Computed values

In the lab, unstrained NaF (Fm-3m) shows a band gap of 11.5 eV. At the HSE06@PBE level, rock salt sodium fluoride [Fm-3m] (ε_biax = +1.6% in the (001) plane, all other strains zero) shows a calculated E_gap of 8.31 eV.
At the HSE level, neodymium zirconate (Nd2Zr2O7) [C2/m] (fixed Gd2Zr2O7 cell) shows a calculated E_gap of 4.72 eV.
According to GGA-PBEsol, GaAl4N2P3 [R3m] (fixed GaAl4N2As3 cell) has a calculated E_gap of 0.00 eV.
At the rev-vdW-DF2 level, In5Ga3Se7S [P3m1] (under an applied pressure of 1 GPa) shows a calculated E_gap of 0.32 eV.